DFT results

PBE predicts that a Va_{Ni}^{0} center in pyrite-type NiS2 (24-atom supercell, Ni-rich conditions) (remark: doubtful: it includes the strain energy of another functional's geometry) has a defect formation enthalpy ΔH_f of 0.88 eV.

PET-OMAD-S (machine-learned potential) gives a Va_{Cu}^{0} center in calcium copper oxide CaCuO2 in P4/mmm, No. 123 (32-atom supercell, elemental reference states) a defect formation enthalpy ΔH_f of 1.27 eV.

PBEsol gives a Va_{O}^{0} center (site 3 of 6) in potassium tantalum niobium oxide K3TaNb2O9 in P4mm, No. 99 (30-atom supercell, elemental reference states) a defect formation enthalpy ΔH_f of 5.93 eV.

r²SCAN predicts that a Va_{As}^{0} center (site 2 of 3) in In5PAs3Sb in Cm, No. 8 (30-atom supercell, elemental reference states) (remark: doubtful) has a defect formation enthalpy ΔH_f of 2.71 eV.